DFT results

ThH2Po (space group Pmmn, orthorhombic); r²SCAN; m*h,b: 0.26 mₑ; effective hole mass along the crystallographic c axis: 0.44 mₑ; hole effective mass along a: 0.48 mₑ